First-principles data

With r2SCAN on HSE06 geometries, we obtain for a scandium–nitrogen defect pair (Sc_Al–Nᵢ) in wurtzite aluminum nitride (P6₃mc) (charge 0, spin 1/2, about Cs symmetry, nucleus: Al with 5 N at 1.88 to 2.03 Å, 2.01 Å from the atom with the most spin) (remark: the isotropic part lacks core polarization) a ²⁷Al Fermi contact coupling A_iso of -36.7 MHz and a ²⁷Al anisotropic hyperfine constant b (A∥ = a + 2b) of 1.33 MHz. Calculations on aluminum-site rhodium in α-alumina (R-3c) (charge -3, spin 1/2, about C1 symmetry, nucleus: Al with 3 O at 1.78 Å, 2.29 Å from the atom with the most spin) with PBEsol on HSE06 geometries (remark: this charge is never the stable one; the isotropic part lacks core polarization) yield a ²⁷Al Fermi contact coupling A_iso of -33.8 MHz and a ²⁷Al anisotropic hyperfine constant b (A∥ = a + 2b) of -0.36 MHz.